Computed values

Calculations on InPS4 (I-4) with PBEsol+D3(BJ) yield a harmonic mean of the directional hole effective masses of 0.907 m_0.